Calculated properties

At the DFT (r2SCAN) level, Na_i at the 30° Te-core Shockley partial in ZnTe [F-43m] (b = (1/6)⟨112⟩, line along ⟨110⟩, gliding on (111), most stable core structure found, 17.3 Å of dislocation line per defect) shows a shortest interatomic distance from Na in the bulk crystal (charge state +1) of 2.83 Å and a q_Löwdin(Na), bulk, defect charge +1 of 0.57 e.
At the DFT (r2SCAN) level, Na on Zn's site at the perfect screw dislocation in ZnSe [F-43m] (Burgers vector 1/2⟨110⟩, line along ⟨110⟩, lowest core structure found, one defect per 16.0 Å of line) shows a shortest interatomic distance from Na in the bulk crystal (charge state -1) of 2.67 Å and a q_Löwdin(Na), bulk, defect charge -1 of 0.62 e.